First-principles data

Task: estimate the HSE06 result for ordered Sn0.125Ge0.625Si0.25 (I-4).
Answer: calculated band gap 0.80 eV

Q: What does PET-OMat-S (machine-learned potential) give for a Sb dopant on a Rh site in L12 TaRh3 (site fraction 1/24)?
A: The substitution energy E_sub is 0.77 eV.

Task: estimate the r2SCAN result for a neutral C interstitial in VNbMo2O10 (P4mm) (28-atom cell).
Answer: DOS near E_F (about ±0.4 eV) 0.208 states/eV per atom and maximum local spin moment 0.647 μ_B

Task: estimate the WC result for the (110) surface of RuCo4Ni (Amm2) (5.3 Å film) (remark: doubtful: it includes the strain energy of another functional's geometry).
Answer: surface energy per unit area 3.39 J m⁻²

Task: estimate the HSE06 result for Al substituting for Ga in Fr2RbGaF6 (Fm-3m) (1 in 4).
Answer: a-axis lattice constant 9.294 Å, mean distance between the dopant and its 6 nearest neighbours 1.833 Å and lattice volume change on a per-atom basis -0.943 %

Q: What does PBEsol give for UGe3(111) surface (Pm-3m) (t_film = 7.2 Å)?
A: The work function Φ is 4.04 eV.

Q: What does PBEsol+DMFT give for TiTa2Fe3 (P4/mmm)?
A: The maximum PM-phase persistent d-shell moment is 0.860 μ_B and the instantaneous d-shell moment (maximum over sites) is 1.850 μ_B.

Q: What does rVV10 give for a neutral Zr-on-Hf antisite (next to 6 Se) in Hf2Zr2S3Se5 (P1) (24-atom cell, from the pure elements)?
A: The formation enthalpy is -0.10 eV.

Q: What does HSE06 give for a neutral native Se interstitial in ordered Hg0.4Zn0.6Se (Cm) (30-atom simulation cell)?
A: The maximum displacement of a host atom from its unrelaxed position is 1.237 Å.

Q: What does HSE06 give for BaInTaO5(110) surface (C2/c) (t_film = 11.0 Å)?
A: The surface energy per unit area is 0.75 J m⁻².

Q: What does BEEF-vdW give for CrMnNi4 (Amm2) (remark: doubtful)?
A: The magnetization M is 0.29 Bohr magnetons per atom.

Q: What does MS0 give for LaIr4B4(001) surface (P4_2/n) (t_film = 4.0 Å)?
A: The work function Φ is 4.56 eV.

Task: estimate the LDA result for a Se dopant on a Te site (site 3 of 3) in Sc5GeTe5 (P-1) (site fraction 1/15) (remark: doubtful: it includes the strain energy of another functional's geometry).
Answer: substitution energy E_sub -0.74 eV

Task: estimate the LDA result for a 2D sheet of niobium disulfide (NbS2).
Answer: DOS near E_F (about ±0.4 eV) 0.528 states/eV per atom

Task: estimate the HISS result for Nb2VSi2(100) surface (P4/mbm) (t_film = 13.0 Å).
Answer: work function Φ 4.08 eV

Q: What does PBEsol give for Ca2Mg3Ir (P6_3/mmc)?
A: The bulk modulus is 51 GPa.

Task: estimate the HSE06 result for MnCo10Ni (Pmm2).
Answer: calculated band gap 0.00 eV

Q: What does PBEsol give for a C dopant on a B site in La3Pt9ZnB2 (P-3m1) (site fraction 1/4)?
A: The DOS near E_F (about ±0.4 eV) is 0.250 states/eV per atom.

Task: estimate the r2SCAN result for InB4P5 (Imm2).
Answer: a-axis lattice constant 3.342 Å, b 17.17 Å and c lattice constant 4.832 Å

Q: What does PBEsol give for an As dopant on a P site in BaV2P2 (I4/mmm) (site fraction 1/10)?
A: The substitution energy E_sub is 0.50 eV.

Task: estimate the PBEsol result for a film with its surfaces parallel to the (110) planes of Co2PtAl3 (thickness t ≈ 8 Å (ordered-cell indices), Ga substitution at the outermost Al sites).
Answer: average nearest-neighbor distance 2.468 Å, distance between the outermost atomic planes 6.332 Å and distance from a substituent to the closest unsubstituted atom of the slab 2.466 Å

Task: estimate the PBEsol result for the (010) surface of TlHfS2Cl (P21/m) (12.8 Å film).
Answer: electron affinity χ 4.53 eV

Q: What does PBEsol give for Sr7Ca3 (P-1)?
A: The DOS near E_F (about ±0.2 eV) is 1.181 states/eV per atom, the shear modulus (VRH average) is 6.29 GPa, the E_VRH is 16.36 GPa, the ν_VRH is 0.300, the isotropic aggregate V_P is 2.958 km/s and the aggregate shear-wave velocity V_S is 1.580 km/s.

Q: What does r²SCAN+rVV10+SOC give for the (101) surface of Sc4IrBi2 (I4/mcm) (12.3 Å film)?
A: The work function Φ is 3.68 eV.

Q: What does PBEsol give for the (001) surface of CaCo4In6 (I-42m) (14.3 Å film)?
A: The magnetization M is 0.26 Bohr magnetons per atom.

Q: What does PBEsol give for Ag2Te2S (C2/m) (remark: without LO-TO splitting)?
A: The highest optical phonon frequency at Γ is 283 cm-1.

Q: What does HSE06 give for Pb2CdSeTe2 (Imm2)?
A: The calculated band gap is 0.19 eV.

Task: estimate the PBEsol result for the (10-10) surface of YNi2Ga (R-3m) (11.8 Å film).
Answer: surface energy per unit area 1.75 J m⁻²

Task: estimate the PBEsol result for Ti6Mo2SiC3 (C2).
Answer: DOS near E_F (about ±0.4 eV) 0.629 states/eV per atom

Task: estimate the HSE06 result for a neutral Rh vacancy in Ru5Rh (C2/m) (36-atom cell, Rh-rich) (remark: doubtful: it includes the strain energy of another functional's geometry).
Answer: formation enthalpy 2.88 eV

Task: estimate the r²SCAN+SOC result for Sr2Ag(100) surface (Pnma) (t_film = 8.8 Å).
Answer: calculated band gap 0.00 eV

Q: What does HSE06 give for MgHg4SeTe4(100) surface (Imm2) (t_film = 6.8 Å)?
A: The calculated smallest direct gap is 1.440 eV.